Calculated properties

- trimolybdenum silicide (Pm-3n, no. 223), Ir diffusion via vacancies, on Mo's site, paired with a vacancy of Mo: optB86b-vdW on r²SCAN geometries (remark: not checked against measurements) solute–vacancy binding energy (positive = attractive) 0.84 eV
- dipalladium silicide (P-62m, no. 189), Zr diffusion via vacancies, on Pd's site, paired with a vacancy of Pd: DFT (r2SCAN) (remark: not checked against measurements; the whole cell distorts, so it may depend on the cell's size) solute–vacancy binding energy (positive = attractive) 0.11 eV